Task: estimate the r2SCAN result for Ti₃TaC₂ (R3̄m).
Answer: theoretical band gap 0.00 eV